At the GFN1-xTB (tight binding) level, omega-Ti shows a total energy relative to the hexagonal close-packed (A3) phase of 153.8 meV atom⁻¹.